Calculated properties

Crystal & Case & Method & Remark & Result \\
\hline
CH$_{3}$CH$_{2}$CH$_{3}$ on Mo(321) & - & rev-vdW-DF2 & this method missed its lab check on binding energies & free energy of adsorption with harmonic vibrational contributions at 200 °C and 10 Pa 0.65 eV; free energy of adsorption with harmonic vibrational contributions at 300 °C and 10 Pa 0.90 eV; free energy of adsorption with harmonic vibrational contributions at 400 °C and 10 Pa 1.13 eV \\
a-Si$_{3}$N$_{4}$ slab terminated by NH$_{2}$ (4.3 nm⁻²) and NH (4.3 nm⁻²) & tris(tert-butoxy)(hydroxy)silane adsorbed, 10 Pa gas pressure, 1.16 nm² cell & transition-state theory on optB88-vdW//r²SCAN+rVV10 & not checked against measurements; crowded by its periodic images; one patch of a glass that a learned potential made; the slab has a lower form & log10 of the equilibrium fractional coverage by the intact molecule at 250 °C, ignoring reactions -0.3 \\
wurtzite Al0.83Sc0.17N with In on 12.5% of the cation sites & stress-free, one quasi-random Al34Sc8In6N48 cell & r²SCAN+rVV10 & this method missed its lab check & ε$_{∞}$ perpendicular to c 4.88; high-frequency dielectric constant parallel to the c axis 5.09 \\
one Sc atom on free-standing monolayer 1H-WSe2 with one W vacancy & - & HSE06+rVV10 on r²SCAN+rVV10 geometries & not checked against measurements; leaving the opening costs more & penetration barrier through the sheet from the most stable site 4.91 eV \\